HSE predicts that tetragonal CaSc2AlO (space group P4/mmm) has an elastic constant C33 of 166.5 GPa, an elastic constant C44 of 66.62 GPa, a Poisson's ratio (Hill average) of 0.214, a longitudinal speed of sound in a polycrystal of 7.340 km/s, a transverse speed of sound in a polycrystal of 4.427 km/s and an elastic Debye temperature of 553.0 K.
HSE gives tetragonal BaRu2C2 (space group I4/mmm) an elastic constant C33 of 146.6 GPa, an elastic constant C44 of 23.11 GPa, a Poisson's ratio (Hill average) of 0.277, a longitudinal speed of sound in a polycrystal of 5.140 km/s, a transverse speed of sound in a polycrystal of 2.854 km/s and an elastic Debye temperature of 373.5 K.
GGA-PBEsol gives hexagonal ZrNiCuAl (space group P-6m2) an elastic constant C33 of 255.8 GPa, an elastic constant C44 of 59.25 GPa, a Poisson's ratio (Hill average) of 0.299, a longitudinal speed of sound in a polycrystal of 5.987 km/s, a transverse speed of sound in a polycrystal of 3.205 km/s and an elastic Debye temperature of 435.7 K.
GGA-PBEsol predicts that trigonal MgLaPt2Zn2 (space group P-3m1) has an elastic constant C33 of 137.8 GPa, an elastic constant C44 of 33.44 GPa, a Poisson's ratio (Hill average) of 0.344, a longitudinal speed of sound in a polycrystal of 3.901 km/s, a transverse speed of sound in a polycrystal of 1.905 km/s and an elastic Debye temperature of 239.7 K.
HSE gives trigonal NaAgTiF6 (space group P312) an elastic constant C33 of 32.68 GPa, an elastic constant C44 of 6.19 GPa, a Poisson's ratio (Hill average) of 0.352, a longitudinal speed of sound in a polycrystal of 3.245 km/s, a transverse speed of sound in a polycrystal of 1.550 km/s and an elastic Debye temperature of 209.0 K.
GGA-PBEsol gives trigonal Sc2AlN3 (space group P-3m1) an elastic constant C33 of 482.8 GPa, an elastic constant C44 of 146.5 GPa, a Poisson's ratio (Hill average) of 0.217, a longitudinal speed of sound in a polycrystal of 10.05 km/s, a transverse speed of sound in a polycrystal of 6.042 km/s and an elastic Debye temperature of 916.4 K.
GGA-PBEsol predicts that rhombohedral Mo2W5 (space group R-3m) has an elastic constant C33 of 485.4 GPa, an elastic constant C44 of 155.7 GPa, a Poisson's ratio (Hill average) of 0.297, a longitudinal speed of sound in a polycrystal of 5.463 km/s, a transverse speed of sound in a polycrystal of 2.938 km/s and an elastic Debye temperature of 390.8 K.
r²SCAN predicts that LaPd2Al3 (space group P6/mmm) has an elastic constant C33 of 211.7 GPa, an elastic constant C44 of 59.35 GPa, a Poisson's ratio (Hill average) of 0.281, a longitudinal speed of sound in a polycrystal of 5.441 km/s, a transverse speed of sound in a polycrystal of 3.002 km/s and an elastic Debye temperature of 376.2 K.
GGA-PBEsol gives tetragonal Ti2Ru4NiAl3 (space group P4mm) an elastic constant C33 of 367.1 GPa, an elastic constant C44 of 90.89 GPa, a Poisson's ratio (Hill average) of 0.287, a longitudinal speed of sound in a polycrystal of 6.667 km/s, a transverse speed of sound in a polycrystal of 3.642 km/s and an elastic Debye temperature of 509.5 K.
GGA-PBEsol gives tetragonal SrZn2InGa (space group I4mm) an elastic constant C33 of 88.80 GPa, an elastic constant C44 of 19.99 GPa, a Drude plasma energy (mean over directions) of 5.773 eV, a Drude plasma energy (in the basal plane) of 5.517 eV, a Drude plasma energy (along c) of 6.254 eV and a resistivity times mean free path, ρλ (mean over directions) of 13.71 10⁻¹⁶ Ω m².
HSE gives Sr4PtAu (space group P4/mmm) an elastic constant C33 of 66.40 GPa, an elastic constant C44 of 3.70 GPa, a Poisson's ratio (Hill average) of 0.348, a longitudinal speed of sound in a polycrystal of 2.737 km/s, a transverse speed of sound in a polycrystal of 1.321 km/s and an elastic Debye temperature of 133.8 K.
GGA-PBEsol gives Ti4TaRu3Al2 (space group P4mm) an elastic constant C33 of 166.9 GPa, an elastic constant C44 of 76.24 GPa, a Poisson's ratio (Hill average) of 0.326, a longitudinal speed of sound in a polycrystal of 5.650 km/s, a transverse speed of sound in a polycrystal of 2.872 km/s and an elastic Debye temperature of 388.2 K.
revPBE0+SOC predicts that rhombohedral MgHfF6 (space group R-3) has an elastic constant C33 of 101.4 GPa, an elastic constant C44 of 57.51 GPa, a Poisson's ratio (Hill average) of 0.278, a longitudinal speed of sound in a polycrystal of 5.445 km/s, a transverse speed of sound in a polycrystal of 3.018 km/s and an elastic Debye temperature of 395.5 K.
HSE predicts that tetragonal TaNi4 (space group I4/m) has an elastic constant C33 of 296.9 GPa, an elastic constant C44 of 116.8 GPa, a Poisson's ratio (Hill average) of 0.345, a longitudinal speed of sound in a polycrystal of 5.338 km/s, a transverse speed of sound in a polycrystal of 2.594 km/s and an elastic Debye temperature of 382.2 K.
PBEsol+D3(BJ) predicts that CsLiSe (space group P-6m2) has an elastic constant C33 of 47.82 GPa, an elastic constant C44 of 15.58 GPa, a Poisson's ratio (Hill average) of 0.244, a longitudinal speed of sound in a polycrystal of 3.333 km/s, a transverse speed of sound in a polycrystal of 1.939 km/s and an elastic Debye temperature of 210.4 K.
GGA-PBEsol gives Cu3InSnSe2 (space group R-3m) an elastic constant C33 of 123.8 GPa, an elastic constant C44 of 22.28 GPa, a Poisson's ratio (Hill average) of 0.329, a longitudinal speed of sound in a polycrystal of 3.342 km/s, a transverse speed of sound in a polycrystal of 1.688 km/s and an elastic Debye temperature of 213.1 K.